First-principles data

[vdW-DF-C09] Mg4ZnO5 [R-3m], Au substituting for Mg (site 2 of 2), 1 in 16 (remark: doubtful: the moment doesn't fit the electron count, so bands are partly filled on this k-mesh): calculated largest Eg near the Fermi energy = 0.639 eV, calculated electronic gap between occupied and empty levels = 0.000 eV
[DFT-LDA] B1 cadmium oxide, (001) facet, 16.3 Å thick: E_surf = 0.82 J m-2; vs experiment: CdO (Fm-3m): mean surface energy = 0.5 J/m² (rough surface enthalpy from heat of dissolution of powder, heat of solution calorimetry)
[DFT (PBEsol)] tetragonal V₅S₄ [I4/m, #87], (110) facet, 12.5 Å thick: workfunction = 3.64 eV
[HSE06@PBE] ilmenite-type LiTaO3 [R-3], (11-20) surface, 5.3 Å film: calculated direct band gap = 5.935 eV; vs experiment: bulk LiTaO3 (R3c): smallest direct gap = 4.9 eV (298 K)
[DFT (PBE)] rhombohedral W₂TiB₆ [R-3m, #166], neutral V_W, simulation box of 36 atoms: density of states N(E) averaged over approximately EF ± 0.4 eV = 0.351 states/eV per atom
[DFT (PBEsol)] trigonal NbWS₃Te [P3m1, #156], As_S (site 3 of 3), doped with 16.7% arsenic (remark: doubtful): density of states N(E) averaged over approximately EF ± 0.4 eV = 0.654 states/eV per atom
[HSE06 hybrid DFT] HfSe2 [P-3m1], N substituting for Se, under -0.5% of biaxial strain in the (0001) plane, 25% N (remark: doubtful: the moment doesn't fit the electron count, so bands are partly filled on this k-mesh): calculated electronic gap between occupied and empty levels = 0.000 eV, net magnetic moment of the simulation cell (spin only) = 0.749 Bohr magnetons, largest on-site spin moment = 0.356 Bohr magnetons
[DFT (PBEsol)] orthorhombic SnVO₄ [Cmmm, #65], (100) facet, 9.7 Å thick: calculated bandgap energy = 0.00 eV